Simulation summary

formula, system, method, remark, E_ads before reaction (negative = bound) [eV], "reaction energy after desorption of the gaseous product, relative to the separated reactants [eV]", "reaction energy ΔE, separated reactants → adsorbed products (before desorption) [eV]", E_des (product) [eV]
α-cristobalite SiO2(101) with 4.9 single silanols per nm², "reaction O-Mn(EtCp)* + H2 → O-MnH* + EtCpH (co-reactant's ligand exchange; following O-H* + Mn(EtCp)2 → O-Mn(EtCp)* + EtCpH; the grafted Mn is bonded to one O and one OH of the surface), 1.63 nm² cell", ωB97M-V//r2SCAN+rVV10, not checked against measurements, -0.08, 1.26, 0.35, 0.92